When Sr₄Ru₇P₈ [#131] is calculated with SCAN, the formation energy is -0.96 eV/atom. We ran DFT-r2SCAN on Al₄RhF₁₅ [#148] and found that its theoretical band gap is 2.61 eV. We ran DFT-r2SCAN on Zr₂SiAs(101̄1) surface [#194] and found that its work function is 3.77 eV. When Cs₃Cu₈Sb₄ [#12] is calculated with vdW-DF3-opt2, the net magnetic moment is 0.00 μB/atom. When Y2PdGa [P21/m] is calculated with DFT-r2SCAN, the density is 6.38 g/cm³, the energy above competing phases is 44 meV/atom, the cohesive energy is 4.60 eV/atom and the states at Fermi level is 0.60 per eV per atom. We ran DFT-HSE06 on SrMn₁₁SeS₁₁ [#8] and found that its volume is 18.6 Å³/atom. When MgTi₃C₂N₂ [#166] is calculated with DFT-r2SCAN, the bulk modulus is 237 GPa. When the (001) surface of Cr3Ir2Au2 [I4/mmm] is calculated with DFT-PBEsol, the work function is 4.62 eV. When SnGe₄(231) surface [#88] is calculated with r2SCAN+rVV10, the surface energy is 1.13 J/m2. We ran DFT-r2SCAN on VSeS [#74] and found that its density is 4.62 g/cm³, its energy above competing phases is 99 meV/atom, its cohesive energy is 4.26 eV/atom and its states at Fermi level is 0.38 per eV per atom. When As₂SeS₂(401̄) surface [#12] is calculated with r2SCAN+rVV10, the surface energy is 0.26 J/m2. We ran r2SCAN+U on NaTi₇V₇O₂₄(SO₄) [#1] (remark: the magnetic order is undecided) and found that its net magnetic moment is 0.23 μB/atom. We ran DFT-r2SCAN on Ba₂Zr₆N₉(100) surface [#2] and found that its surface energy is 0.54 J/m2. We ran HSE06, as a correction to r2SCAN+rVV10 on GeAsS₃F(001) surface [#12] (remark: about 2.6 eV less on a face of like energy) and found that its ionisation energy by HSE06 is 8.29 eV and its electron affinity by HSE06 is 5.34 eV. We ran the study of doping limits (r2SCAN+rVV10, against HSE06's band edges) on WMoSe₂S₂ [#187] and found that its n-type doping limit below the conduction-band bottom is -1.31 eV. When K₂Au₃Si₄O₈ [#2] is calculated with DFT-r2SCAN, the bulk modulus is 56 GPa.